tetragonal CO2 [P42/mnm] / rVV10 / min. optical phonon freq. at Γ (imag. as negative) 101.2 cm-1